rhombohedral ordered In₀.₆Al₀.₄P₀.₄As₀.₆ in No. 160, (112̄0)-oriented surface, 8.3 Å slab
functional: r²SCAN
electron affinity: 3.89 eV

antifluorite Mg₂Ge, (111)-oriented surface, 14.7 Å slab
functional: PW91
electron affinity: 2.82 eV

tetragonal ZrO₂ in No. 137, (100)-oriented surface, 5.4 Å slab
functional: LDA
electron affinity: 2.54 eV
experiment: ZrO2 (phase not stated): electron affinity 2.4 eV

rutile SnO₂, (100)-oriented surface, 7.2 Å slab
functional: PBEsol
electron affinity: 6.47 eV
experiment: SnO2 (P42/mnm): electron affinity 4.8 eV

rhombohedral ordered Sn₀.₅Ge₀.₅Se₀.₅Te₀.₅ in No. 160, (112̄0)-oriented surface, 8.4 Å slab
functional: PBEsol
electron affinity: 4.10 eV

trigonal Al₂CaSi₂ in No. 164, (112̄0)-oriented surface, 8.3 Å slab
functional: PBEsol
electron affinity: 3.57 eV

monoclinic ordered MoS₁.₅Se₀.₅ in No. 11, nanosheet, 2L
functional: HSE06
electron affinity: 4.28 eV

orthorhombic Al₂InAs₃ in No. 44, (010)-oriented surface, 12.4 Å slab
functional: RPBE+D3
electron affinity: 3.98 eV

trigonal Al₂GaSb₃ in No. 156, (112̄0)-oriented surface, 4.3 Å slab
functional: HSE06
electron affinity: 3.53 eV

scheelite-type NaO₄I, (001)-oriented surface, 11.7 Å slab
functional: PBEsol
electron affinity: 6.16 eV

zinc-blende GaN in No. 216, (110)-oriented surface, 8.0 Å slab
functional: LDA
electron affinity: 4.36 eV
experiment: GaN (P63mc): electron affinity 4.1 eV (n-type)

monoclinic ordered HfSe₁.₅S₀.₅ in No. 8, nanosheet, 3L
functional: PBE+D3(BJ)
electron affinity: 5.12 eV